Calculated properties

According to r2SCAN+rVV10, HBr adsorbed on the fluorinated m-ZrO2(-111) surface with a surface F density of 18.0 nm⁻² (non-dissociative adsorption, θ = 0.75 nm⁻²) (remark: the surface is metastable, as it has a lower form) has a min. d(Br–Zr), adsorbate Br to surface Zr of 3.37 angstrom and a largest change in Br-H bond length on adsorption of 0.006 angstrom.